Computed values

vdW-DF-C09 gives FeMoSi<sub>2</sub> (0 0 1) (space group P2<sub>1</sub>) (film 4.7 angstroms in thickness) (remark: doubtful: it includes the strain energy of another functional's geometry) a specific surface energy of 2.9 J/m2.